Simulation summary

rev-vdW-DF2//r2SCAN+rVV10 gives HBr on GaAs(110) with OH on all top Ga sites and H on all top As sites, one per site (intact molecule, surface coverage 0.74 nm^-2) (remark: not checked against measurements; the surface is metastable, as it has a lower form; at best metastable, as a reacted form is lower in r2SCAN+rVV10) a binding energy to the surface (negative if bound) of -0.26 eV.

rev-vdW-DF2 predicts that Rh(MeCp)(chd) adsorbed on Rh(211) precovered with 11.2 H per nm² (1.78 nm² cell, chd: 1,3-cyclohexadiene) (remark: this method missed its lab check on clean surfaces; an adsorbate's ring lies on the surface, and has nearly left its metal) has a ΔE_ads (negative for stable adsorption) of -2.36 eV and an adsorption energy relative to that on the clean surface (positive = destabilized) of 0.79 eV.

RPBE//rev-vdW-DF2 predicts that SiHCl3 adsorbed on Si-terminated C54-TiSi2(111) precovered with 3.9 (Cp) per nm² (cell cross-section 1.82 nm^2) (remark: the same calculation in rev-vdW-DF2 missed its lab check on clean surfaces; the layer has a lower arrangement that the search missed) has a ΔE_ads (negative for stable adsorption) of 0.27 eV.

rev-vdW-DF2//r2SCAN+rVV10 gives NH2 on GaN(0001) with 0.75 F per top Ga atom (intact molecule, surface coverage 0.95 nm^-2) (remark: not checked against measurements; the slab has an unscreened polarization field; a bond of the surface opens) a binding energy to the surface (negative if bound) of -1.91 eV.